Relaxed structures from a DFT study of Ag on Al's site in YAl3N4 (Cm)

They can include metastable forms and reference structures, such as a clean host or a free molecule. Learned potentials proposed many of the starting structures, and made any amorphous part.

A periodic cell (AgAl26N36Y9, charge +1, atomic moments summing to 0.7 μB), relaxed in r2SCAN with forces of up to 0.19 eV/Å left:
72
Lattice="0 -9.8123 0 9.1326 0 5.0285 -8.6343 -4.9061 5.0669" pbc="T T T"
N 0.101 -8.258 1.209
N 0.107 -1.546 1.203
N 0.122 -4.906 1.384
Al 1.82 -8.202 1.985
Al 1.825 -1.599 1.982
Al 1.846 -4.904 2.078
Al -1.329 -8.182 2.43
Al -1.325 -1.62 2.421
Al -1.36 -4.908 2.482
Al 4.382 -9.789 2.685
N -1.237 -9.811 3.399
N 4.702 -4.911 3.415
N 4.53 -8.083 3.493
N -1.287 -6.558 3.503
N -1.283 -3.246 3.491
N 4.536 -1.717 3.472
N 1.253 -8.209 3.798
N 1.253 -1.594 3.795
N -4.595 -9.807 3.945
N 1.315 -4.901 3.943
N -4.496 -6.513 4.079
N -4.514 -3.279 4.054
Al 0.381 -9.808 4.371
Al 0.417 -6.602 4.374
Al 6.326 -4.911 4.445
Al 0.419 -3.205 4.368
Al -5.458 -11.444 4.501
Al -5.45 -8.165 4.504
Al 6.145 -8.044 4.472
Al -5.494 -4.906 4.511
Al 6.164 -1.775 4.463
Y -2.687 -9.829 5.017
Y 3.042 -11.501 5.105
Y -8.617 -11.431 5.061
Y -8.608 -8.19 5.062
Y 3.033 -8.116 5.124
Y 3.252 -4.909 5.091
Y -2.631 -3.423 5.274
Y -2.588 -6.401 5.355
N 0.361 -12.694 6.344
N 0.358 -6.923 6.344
N -2.582 -11.508 6.393
N 3.367 -9.814 6.352
N -2.58 -8.171 6.399
N -5.846 -11.438 6.485
N 0.124 -9.815 6.492
N -5.845 -8.181 6.488
N 6.054 -8.181 6.469
N 3.457 -6.517 6.472
N -5.745 -4.896 6.517
N 6.076 -4.905 6.493
N 3.456 -3.287 6.452
N 6.057 -1.629 6.458
Ag -0.154 -4.887 6.602
Al -0.822 -11.389 7.106
Al 5.076 -9.81 7.093
Al -0.814 -8.242 7.112
Al 5.154 -6.527 7.202
Al 5.151 -3.277 7.181
N -2.301 -5.048 7.365
Al 1.973 -13.025 7.532
Al -4.126 -11.424 7.49
Al 1.923 -9.812 7.521
Al -4.128 -8.212 7.49
Al 1.958 -6.593 7.531
N 2.064 -11.425 8.522
N 2.068 -8.194 8.519
N 1.985 -4.901 8.529
N -1.92 -4.912 8.747
N -1.427 -11.458 8.975
N -1.422 -8.178 8.978
Y 0.202 -4.902 9.859

A periodic cell (AgAl26N36Y9, charge +3, atomic moments summing to 0.7 μB), relaxed in r2SCAN with forces of up to 0.36 eV/Å left:
72
Lattice="0 -9.8123 0 9.1326 0 5.0285 -8.6343 -4.9061 5.0669" pbc="T T T"
Y 0.013 -9.778 0.043
N 0.106 -8.101 1.34
N 0.103 -4.915 1.336
N 0.115 -1.647 1.339
Al 1.799 -8.114 2.066
Al 1.812 -4.909 2.064
Al 1.807 -1.697 2.062
Al -1.389 -8.178 2.439
Al -1.386 -4.959 2.429
Al -1.414 -1.617 2.393
Al 4.213 -9.796 2.649
N 4.696 -8.178 3.342
N -1.218 -9.827 3.388
N 4.654 -4.876 3.439
N -1.419 -3.272 3.37
N 4.675 -1.587 3.389
N -1.3 -6.585 3.52
N 1.325 -8.228 3.897
N 1.204 -4.916 3.913
N -4.808 -3.309 3.944
N 1.245 -1.679 3.905
N -4.621 -9.811 3.962
N -4.446 -6.564 4.113
Al 0.298 -3.28 4.141
N 7.073 -9.81 4.264
Al 0.391 -9.84 4.401
Al 0.405 -6.624 4.406
Al -5.477 -8.182 4.526
Al 6.272 -8.165 4.51
Al 6.265 -4.91 4.47
Al 6.26 -1.655 4.539
Al -5.53 -11.332 4.596
Al -5.499 -5.075 4.584
Y -2.884 -13.011 5.024
Y -2.693 -9.631 4.972
Y 3.214 -8.159 5.084
Y 3.128 -4.953 5.058
Y 3.146 -1.715 5.058
Y -2.529 -6.279 5.295
N -1.083 -4.223 6.116
N -0.401 -3.175 6.097
N -2.694 -11.349 6.287
N 3.328 -9.857 6.349
N 0.357 -6.893 6.347
N -2.541 -8.033 6.408
N 3.445 -6.546 6.447
N 3.471 -3.335 6.366
N -5.843 -11.423 6.539
N 0.081 -9.892 6.512
N -5.83 -8.189 6.524
N 5.983 -8.174 6.518
N 6.058 -4.961 6.484
N -5.862 -4.918 6.522
N 5.978 -1.662 6.499
Al -1.05 -11.293 7.132
Al 5.033 -9.831 7.11
Al -0.817 -8.267 7.119
Al 5.188 -3.327 7.053
Al 5.127 -6.559 7.201
Al -4.119 -11.383 7.487
Al 1.893 -9.857 7.514
Al -4.078 -8.165 7.492
Al 1.966 -6.644 7.517
Ag -0.666 -5.568 7.601
Al 2.626 -3.329 7.945
N 2.057 -11.471 8.528
N 2.059 -8.237 8.518
N 2.071 -5.015 8.546
N -1.517 -11.458 8.952
N -1.467 -8.191 9.002
Y 0.441 -11.426 10.026
Y 0.486 -8.177 10.067

A periodic cell (AgAl26N36Y9, charge +3, atomic moments summing to 0.7 μB), relaxed in r2SCAN with forces of up to 0.25 eV/Å left:
72
Lattice="0 -9.8123 0 9.1326 0 5.0285 -8.6343 -4.9061 5.0669" pbc="T T T"
Y -0.041 -9.846 0.125
N 0.174 -8.116 1.291
N 0.131 -4.835 1.271
N 0.363 -1.629 1.68
Al 2.181 -1.592 1.74
Al 1.939 -8.074 1.989
Al 1.844 -4.88 2.021
Al -1.426 -8.075 2.286
Al -1.371 -4.92 2.377
Al -1.386 -1.755 2.438
N -1.748 -9.809 2.994
N 4.716 -8.169 3.387
N -1.187 -6.535 3.374
N 4.732 -4.923 3.388
N -1.241 -3.327 3.51
N 4.5 -1.653 3.475
Ag 0.44 -9.799 3.69
N 1.543 -7.923 3.798
N -4.73 -9.821 3.911
N -4.586 -6.522 3.942
N 1.289 -4.889 3.911
N -4.668 -3.303 3.85
N 7.175 -0.056 3.991
Al 6.3 -8.181 4.441
Al 0.438 -6.586 4.378
Al -5.522 -4.912 4.381
Al 6.322 -4.919 4.44
Al -5.481 -11.542 4.531
Al -5.445 -8.113 4.507
Al 6.204 -1.675 4.483
Al 0.147 -3.696 4.658
Y -2.734 -9.817 4.974
Y -2.65 -6.539 5.017
Y 3.231 -4.954 4.987
Y -2.837 -3.354 5.044
Y 2.834 -11.393 5.06
Y 3.295 -8.231 5.082
Y -8.603 -8.07 5.074
N 0.786 -10.082 5.92
N -2.614 -11.475 6.308
N 3.708 -9.982 6.317
N 3.295 -3.244 6.276
N -2.576 -8.194 6.367
N 6.007 -8.077 6.366
N 3.333 -6.547 6.39
N -2.526 -4.953 6.431
N 6.008 -4.913 6.448
N -5.705 -4.833 6.398
N 6.131 -1.81 6.408
N -5.781 -11.397 6.451
N -5.733 -8.186 6.463
N 0.103 -6.587 6.506
N 0.089 -3.326 6.538
N -0.149 -9.9 6.67
Al 5.027 -3.281 7.012
Al 5.462 -9.865 7.074
Al 5.051 -6.523 7.076
Al -1.043 -11.681 7.191
Al -0.97 -8.033 7.212
Al -0.865 -4.994 7.224
Al -4.059 -11.446 7.487
Al -4.034 -8.195 7.521
Al 1.869 -6.582 7.489
Al -4.016 -4.909 7.533
Al 1.926 -3.319 7.53
Al 2.757 -9.85 7.858
N 2.1 -11.486 8.467
N 2.077 -8.217 8.511
N 1.924 -4.952 8.524
N -1.434 -11.481 8.99
N -1.436 -8.163 9.017
Y 0.539 -11.389 9.992

A periodic cell (AgAl26N36Y9, charge -2), relaxed in r2SCAN with forces of up to 0.17 eV/Å left:
72
Lattice="0 -9.8123 0 9.1326 0 5.0285 -8.6343 -4.9061 5.0669" pbc="T T T"
Y 0.01 -9.813 0.045
N 0.16 -8.126 1.323
N 0.142 -4.908 1.304
N 0.159 -1.686 1.322
Al 1.881 -8.112 2.065
Al 1.848 -4.906 2.054
Al 1.879 -1.697 2.064
Al -1.386 -8.143 2.361
Al -1.331 -4.906 2.435
Al -1.386 -1.666 2.362
N -1.545 -9.811 3.106
N 4.701 -8.186 3.409
N -1.238 -6.545 3.413
N 4.698 -4.906 3.433
N -1.238 -3.265 3.41
N 4.702 -1.626 3.406
N 1.487 -7.862 3.851
N 1.222 -4.903 3.909
N 1.483 -1.94 3.852
N -4.559 -9.812 4.018
N 7.156 -6.563 3.99
N -4.604 -6.529 3.965
N -4.604 -3.284 3.965
N 7.158 -3.25 3.991
Al 0.401 -6.521 4.421
Al 0.401 -3.287 4.42
Al -5.465 -11.439 4.498
Ag 0.457 -9.806 4.541
Al -5.467 -8.186 4.498
Al 6.291 -8.181 4.463
Al -5.507 -4.907 4.487
Al 6.297 -4.907 4.48
Al 6.292 -1.632 4.461
Y -2.554 -9.813 5.012
Y 3.13 -4.912 4.984
Y 3.225 -11.432 5.071
Y 3.223 -8.199 5.072
Y -2.685 -6.545 5.058
Y -2.685 -3.271 5.056
N -2.552 -11.441 6.402
N -2.551 -8.186 6.404
N 5.967 -8.122 6.433
N 3.347 -6.509 6.377
N -2.558 -4.907 6.402
N 3.345 -3.313 6.375
N 5.967 -1.692 6.43
N -5.774 -11.42 6.479
N 3.402 -9.817 6.475
N -5.775 -8.205 6.481
N 0.101 -6.545 6.546
N -5.82 -4.906 6.499
N 6.031 -4.906 6.498
N 0.1 -3.268 6.546
N 0.084 -9.813 6.976
Al 5.048 -6.517 7.109
Al 5.047 -3.296 7.108
Al -0.874 -11.438 7.209
Al 5.154 -9.813 7.174
Al -0.873 -8.189 7.21
Al -0.856 -4.907 7.162
Al -4.045 -11.443 7.499
Al -4.045 -8.183 7.499
Al 1.892 -6.537 7.508
Al -4.064 -4.906 7.493
Al 1.891 -3.278 7.507
Al 1.91 -9.815 7.567
N 2.075 -11.482 8.515
N 2.074 -8.147 8.515
N 2 -4.907 8.508
N -1.423 -4.906 9.032
Y 0.502 -11.439 10.033
Y 0.502 -8.187 10.035

A periodic cell (AgAl26N36Y9, charge +4), relaxed in r2SCAN with forces of up to 0.16 eV/Å left:
72
Lattice="0 -9.8123 0 9.1326 0 5.0285 -8.6343 -4.9061 5.0669" pbc="T T T"
Y -0.037 -9.85 0.13
N 0.142 -4.843 1.281
N 0.194 -8.155 1.369
N 0.36 -1.643 1.664
Al 2.177 -1.599 1.713
Al 1.99 -8.071 1.993
Al 1.858 -4.87 2.021
Al -1.457 -8.073 2.294
Al -1.368 -4.915 2.38
Al -1.378 -1.754 2.442
N -1.731 -9.813 3.026
N 4.747 -8.162 3.372
N -1.184 -6.534 3.375
N 4.748 -4.921 3.395
N -1.247 -3.325 3.517
N 4.523 -1.65 3.468
Ag 0.358 -9.58 3.711
N 1.599 -7.884 3.82
N -4.672 -3.307 3.848
N -4.735 -9.831 3.883
N -4.59 -6.524 3.94
N 1.305 -4.882 3.909
N 7.182 -0.06 3.991
Al 0.444 -6.559 4.378
Al -5.523 -4.915 4.384
Al -5.49 -11.549 4.517
Al 6.309 -8.202 4.458
Al -5.452 -8.114 4.486
Al 6.331 -4.922 4.453
Al 6.204 -1.67 4.498
Al 0.139 -3.711 4.66
Y 2.84 -11.425 5.007
Y -2.768 -9.809 4.981
Y -2.658 -6.528 5.007
Y 3.241 -4.947 4.989
Y 3.354 -8.224 5.09
Y -8.607 -8.088 5.069
Y -2.847 -3.326 5.05
N 0.55 -10.262 5.711
N -2.543 -11.448 6.331
N 3.624 -9.997 6.294
N 3.299 -3.236 6.269
N -5.753 -11.391 6.442
N -5.721 -8.195 6.449
N -2.575 -8.182 6.359
N 5.979 -8.1 6.377
N 3.341 -6.537 6.392
N -2.509 -4.935 6.419
N -5.697 -4.83 6.41
N 6.116 -1.792 6.424
N 0.112 -6.583 6.501
N 6.014 -4.909 6.453
N -0.069 -9.832 6.603
N 0.11 -3.354 6.551
Al 5.027 -3.279 7.015
Al 5.399 -9.881 7.068
Al 5.05 -6.51 7.084
Al -1.012 -7.946 7.233
Al -0.856 -5.002 7.224
Al -1.054 -11.824 7.264
Al -4.027 -11.431 7.49
Al -4.029 -8.196 7.523
Al 1.879 -6.58 7.487
Al -4 -4.908 7.526
Al 1.941 -3.323 7.532
Al 2.729 -9.861 7.868
N 2.073 -11.494 8.474
N 2.062 -8.218 8.495
N 1.924 -4.954 8.526
N -1.41 -11.495 9.031
N -1.443 -8.16 9.023
Y 0.558 -11.427 10.044

A periodic cell (AgAl26N36Y9, charge -1, atomic moments summing to 0.8 μB), relaxed in r2SCAN with forces of up to 0.13 eV/Å left:
72
Lattice="0 -9.8123 0 9.1326 0 5.0285 -8.6343 -4.9061 5.0669" pbc="T T T"
Y -0.009 -9.816 0.057
N 0.163 -8.141 1.348
N 0.137 -4.91 1.313
N 0.161 -1.679 1.349
Al 1.893 -1.682 2.046
Al 1.895 -8.125 2.052
Al 1.85 -4.908 2.05
Al -1.395 -8.133 2.367
Al -1.341 -4.907 2.44
Al -1.4 -1.681 2.366
N -1.651 -9.813 3.073
N 4.681 -8.18 3.427
N -1.23 -6.544 3.429
N 4.71 -4.906 3.434
N -1.233 -3.268 3.428
N 4.68 -1.635 3.426
N 1.473 -7.901 3.855
N 1.255 -4.898 3.914
N 1.456 -1.894 3.858
N -4.563 -9.81 4.04
N 7.196 -9.812 3.971
N 7.171 -6.562 3.995
N -4.613 -6.526 3.968
N -4.616 -3.285 3.965
N 7.177 -3.252 3.996
Al 0.397 -6.509 4.437
Al 0.387 -3.301 4.444
Al -5.464 -11.438 4.502
Al -5.463 -8.185 4.5
Al 6.285 -8.174 4.467
Al -5.519 -4.907 4.489
Al 6.305 -4.907 4.487
Al 6.285 -1.64 4.465
Ag 0.465 -9.793 4.637
Y -2.575 -9.813 5.043
Y 3.167 -4.909 4.998
Y -2.701 -13.084 5.065
Y 3.226 -11.415 5.102
Y 3.231 -8.204 5.104
Y -2.696 -6.548 5.066
N -2.55 -11.454 6.414
N -2.548 -8.176 6.416
N 5.974 -8.101 6.43
N 3.337 -6.508 6.385
N -2.567 -4.909 6.414
N 3.331 -3.303 6.379
N 5.972 -1.714 6.425
N -5.78 -11.427 6.492
N 3.45 -9.818 6.503
N -5.784 -8.198 6.494
N 0.101 -6.543 6.536
N -5.816 -4.906 6.508
N 6.021 -4.904 6.509
N 0.1 -3.271 6.538
N 0.092 -9.819 6.941
Al 5.044 -6.518 7.114
Al 5.038 -3.293 7.112
Al -0.875 -11.451 7.22
Al 5.26 -9.813 7.216
Al -0.871 -8.178 7.219
Al -0.866 -4.907 7.169
Al -4.044 -11.442 7.508
Al -4.043 -8.185 7.507
Al 1.879 -6.529 7.512
Al -4.064 -4.907 7.512
Al 1.879 -3.284 7.514
Al 1.919 -9.818 7.591
N 2.069 -11.476 8.516
N 2.072 -8.152 8.508
N 1.981 -4.907 8.519
Y 0.509 -11.446 10.056
Y 0.516 -8.185 10.054

A periodic cell (AgAl53N72Y18, charge -2), relaxed in r2SCAN with forces of up to 0.16 eV/Å left:
144
Lattice="-6.4205 -3.2708 -10.0826 -5.9223 -11.4476 0.0128 -11.8446 6.5415 0.0256" pbc="T T T"
Y -12.272 -4.878 -10.019
Y -6.403 -3.266 -10.05
Y -12.251 -1.652 -10.018
N -12.193 -13.033 -8.75
N -12.215 -9.79 -8.75
N -18.123 -8.173 -8.71
N -12.217 -6.559 -8.719
N -9.566 -4.999 -8.708
N -21.347 -4.87 -8.662
N -18.112 -4.913 -8.699
N -18.12 -1.657 -8.714
N -9.573 -1.529 -8.724
N -15.423 -0.045 -8.657
N -12.213 0.025 -8.715
N -18.112 1.6 -8.729
N -15.468 -9.789 -8.602
N -21.375 -8.18 -8.609
N -9.523 -8.193 -8.62
N -15.457 -6.534 -8.58
N -15.426 -3.274 -8.579
N -12.083 -3.265 -8.636
Al -10.506 -9.796 -8.009
Al -16.42 -8.168 -7.965
Al -10.501 -6.563 -8.005
Al -22.319 -6.471 -7.992
Al -16.408 -4.909 -7.961
Al -16.413 -1.661 -7.972
Al -10.502 0.034 -7.99
Al -16.395 1.565 -7.997
Al -10.277 -3.263 -7.901
Al -7.816 -4.956 -7.727
Al -7.818 -1.575 -7.735
Al -13.693 -9.783 -7.632
Al -19.615 -8.181 -7.606
Al -13.689 -6.526 -7.61
Al -19.619 -4.919 -7.612
Al -13.62 -3.261 -7.596
Al -19.613 -1.663 -7.611
Al -13.69 0 -7.611
N -8.106 -3.263 -7.05
N -13.59 -11.419 -6.659
N -7.66 -6.565 -6.67
N -13.584 -8.152 -6.626
N -19.479 -6.552 -6.617
N -13.53 -4.894 -6.616
N -19.504 -3.299 -6.613
N -13.537 -1.629 -6.607
N -13.553 1.638 -6.626
N -10.884 -12.728 -6.24
N -16.81 1.282 -6.221
N -11.094 -9.713 -6.149
N -16.977 -8.186 -6.099
N -11.053 -6.51 -6.125
N -16.976 -4.94 -6.096
N -17.005 -1.738 -6.116
N -11.039 0.004 -6.11
N -10.988 -3.254 -6.027
Al -11.947 -11.371 -5.655
Al -11.958 -8.123 -5.614
Al -17.872 -6.559 -5.587
Al -11.906 -4.87 -5.586
Al -17.885 -3.323 -5.586
Ag -5.937 -3.268 -5.607
Al -11.911 -1.641 -5.578
Al -17.868 -0.079 -5.635
Al -11.943 1.628 -5.603
Y -9.183 -9.852 -5.053
Y -15.056 -8.18 -5
Y -9.126 -6.542 -5.039
Y -15.041 -4.888 -5.023
Y -8.958 -3.264 -5.04
Y -3.233 -1.663 -5.038
Y -15.082 -1.603 -5.04
Y -9.108 -0.013 -5.014
Y -15.079 1.66 -5.017
N -8.962 -11.461 -3.677
N -8.986 -8.2 -3.715
N -14.897 -6.524 -3.676
N -8.978 -4.916 -3.681
N -14.896 -3.245 -3.687
N -8.954 -1.634 -3.652
N -14.886 0.01 -3.67
N -8.956 1.628 -3.674
N -12.239 -8.158 -3.57
N -6.313 -6.561 -3.565
N -6.302 0.011 -3.569
N -12.213 1.634 -3.56
N -14.916 3.266 -3.61
N -18.144 -6.555 -3.541
N -12.232 -4.895 -3.547
N -18.149 -3.288 -3.546
N -12.216 -1.623 -3.54
N -6.354 -3.283 -3.171
Al -7.282 -8.185 -2.967
Al -13.192 -6.528 -2.933
Al -19.113 -4.915 -2.91
Al -7.292 -4.908 -2.889
Al -13.194 -3.256 -2.938
Al -7.263 -1.643 -2.859
Al -13.187 0.006 -2.937
Al -7.247 1.629 -2.93
Al -13.204 3.262 -2.924
Al -10.467 -8.176 -2.594
Al -16.379 -6.541 -2.561
Al -10.454 -4.895 -2.576
Al -16.38 -3.272 -2.571
Al -10.445 -1.634 -2.567
Al -16.375 0.003 -2.567
Al -4.534 -0.007 -2.593
Al -10.448 1.63 -2.577
Al -4.555 -3.275 -2.526
N -10.341 -9.807 -1.619
N -10.355 -6.549 -1.598
N -16.267 -4.905 -1.577
N -4.378 -4.943 -1.564
N -10.33 -3.263 -1.571
N -16.242 -1.64 -1.597
N -4.391 -1.609 -1.579
N -10.312 0.011 -1.574
N -10.302 3.265 -1.604
N -7.844 -8.165 -1.105
N -13.762 -6.538 -1.071
N -13.759 -3.274 -1.075
N -13.731 -0.003 -1.073
N -1.898 0.009 -1.079
N -7.777 1.629 -1.056
N -13.733 3.257 -1.054
N -7.896 -4.932 -1.031
N -7.83 -1.607 -0.991
Al -8.729 -9.793 -0.592
Al -8.751 -6.551 -0.552
Al -14.653 -4.906 -0.551
Al -14.637 -1.626 -0.568
Al -2.79 -1.647 -0.58
Al -8.692 3.249 -0.567
Al -8.72 -3.258 -0.532
Al -8.701 0.014 -0.527
Al -14.629 1.622 -0.536
Y -5.911 -8.149 -0.03
Y -11.844 -6.535 0.018
Y -5.934 -4.884 -0.026
Y -11.841 -3.27 0.025
Y -11.822 -0.019 0.02
Y -11.8 3.245 0.005

A periodic cell (AgAl53N72Y18, atomic moments summing to 1.6 μB), relaxed in r2SCAN with forces of up to 0.13 eV/Å left:
144
Lattice="-6.4205 -3.2708 -10.0826 -5.9223 -11.4476 0.0128 -11.8446 6.5415 0.0256" pbc="T T T"
Y -24.161 -8.176 -10.032
N -12.172 -13.045 -8.755
N -12.2 -9.798 -8.741
N -18.126 -8.179 -8.706
N -12.197 -6.542 -8.732
N -21.339 -4.874 -8.655
N -18.116 -4.924 -8.706
N -12.17 -3.272 -8.714
N -18.116 -1.65 -8.718
N -9.545 -1.603 -8.66
N -15.417 -0.04 -8.659
N -12.199 0.008 -8.729
N -18.09 1.607 -8.733
N -15.461 -9.807 -8.602
N -21.363 -8.178 -8.621
N -9.517 -8.178 -8.625
N -15.451 -6.543 -8.593
N -9.533 -4.93 -8.648
N -15.445 -3.28 -8.6
Al -16.356 1.58 -8.053
Al -10.489 -9.796 -8.008
Al -16.42 -8.174 -7.97
Al -22.283 -6.487 -8.046
Al -10.491 -6.548 -7.994
Al -16.413 -4.92 -7.97
Al -10.454 -3.267 -7.986
Al -16.408 -1.661 -7.984
Al -10.498 0.017 -7.989
Al -7.77 -4.963 -7.708
Al -7.778 -1.576 -7.718
Al -13.69 -9.787 -7.638
Al -19.607 -8.182 -7.599
Al -13.68 -6.531 -7.622
Al -19.605 -4.914 -7.608
Al -13.67 -3.272 -7.624
Al -19.607 -1.657 -7.619
Al -13.675 -0.009 -7.62
N -7.785 -3.267 -6.9
N -13.579 -11.428 -6.656
N -7.649 -6.56 -6.661
N -13.564 -8.16 -6.637
N -19.511 -6.549 -6.6
N -13.537 -4.897 -6.635
N -19.488 -3.286 -6.622
N -13.541 -1.643 -6.634
N -13.583 1.627 -6.617
N -10.946 -12.794 -6.272
N -16.866 1.344 -6.252
N -11.061 -9.742 -6.141
N -16.991 -8.185 -6.106
N -11.047 -6.52 -6.128
N -16.983 -4.938 -6.104
N -10.999 -3.26 -6.104
N -16.979 -1.711 -6.118
N -11.055 0.006 -6.121
Al -11.963 -11.35 -5.639
Al -11.948 -8.137 -5.612
Al -17.882 -6.557 -5.586
Al -11.92 -4.885 -5.607
Al -17.872 -3.314 -5.592
Al -11.923 -1.638 -5.604
Al -17.88 -0.101 -5.617
Al -11.956 1.631 -5.602
Ag -6.007 -3.268 -5.487
Y -9.029 -3.274 -5.059
Y -9.143 -9.826 -5.041
Y -15.059 -8.18 -5.024
Y -9.127 -6.535 -5.029
Y -15.045 -4.903 -5.036
Y -3.268 -1.66 -5.033
Y -15.05 -1.623 -5.034
Y -9.127 -0.018 -5.03
Y -15.104 1.664 -5.013
N -8.97 -11.465 -3.693
N -8.977 -8.183 -3.699
N -14.894 -6.536 -3.688
N -8.968 -4.892 -3.682
N -14.895 -3.264 -3.692
N -8.961 -1.658 -3.679
N -14.89 0.019 -3.691
N -8.965 1.624 -3.699
N -12.23 -8.168 -3.575
N -6.305 -6.55 -3.578
N -12.225 -4.901 -3.571
N -18.155 -3.284 -3.555
N -12.223 -1.632 -3.57
N -6.299 0.002 -3.585
N -12.219 1.637 -3.566
N -14.895 3.271 -3.626
N -18.147 -6.55 -3.545
N -6.322 -3.277 -3.194
Al -7.273 -8.184 -2.959
Al -13.189 -3.267 -2.951
Al -7.26 1.631 -2.956
Al -13.189 -6.536 -2.947
Al -19.111 -4.916 -2.923
Al -7.285 -4.909 -2.885
Al -7.277 -1.64 -2.881
Al -13.183 0.008 -2.949
Al -13.172 3.267 -2.925
Al -10.464 -8.175 -2.59
Al -16.375 -6.54 -2.576
Al -10.458 -4.897 -2.581
Al -16.38 -3.273 -2.583
Al -10.454 -1.644 -2.581
Al -16.368 0 -2.573
Al -4.53 0.001 -2.592
Al -10.45 1.628 -2.591
Al -4.53 -3.273 -2.502
N -10.335 -9.81 -1.608
N -10.349 -6.544 -1.601
N -16.264 -4.905 -1.589
N -4.368 -4.937 -1.577
N -10.337 -3.27 -1.583
N -16.242 -1.638 -1.606
N -4.371 -1.61 -1.58
N -10.331 0.002 -1.6
N -10.317 3.266 -1.619
N -7.84 -8.173 -1.089
N -13.758 -6.542 -1.083
N -13.755 -3.274 -1.087
N -13.728 -0.004 -1.084
N -1.891 0.01 -1.088
N -7.815 1.626 -1.089
N -13.737 3.268 -1.055
N -7.874 -4.932 -1.033
N -7.857 -1.614 -1.027
Al -8.721 -9.806 -0.587
Al -8.745 -6.551 -0.552
Al -14.644 -4.907 -0.579
Al -14.63 -1.628 -0.584
Al -2.775 -1.628 -0.572
Al -8.727 0.008 -0.551
Al -8.704 3.256 -0.594
Al -8.73 -3.27 -0.542
Al -14.617 1.621 -0.539
Y -5.9 -8.148 -0.032
Y -11.84 -6.537 0.017
Y -5.915 -4.894 -0.015
Y -11.839 -3.278 0.021
Y -5.897 -1.627 0.004
Y -11.818 -0.021 0.021
Y -5.89 1.631 0.012
Y -11.801 3.245 -0.001
